Task: estimate the r²SCAN result for the (10-12) facet of Ti5Sn3 (P6_3/mcm).
Answer: surface formation energy 1.48 J/m²

Task: estimate the r²SCAN+rVV10 result for the (100) facet of Y3AlN (Pm-3m).
Answer: surface formation energy 1.35 J/m²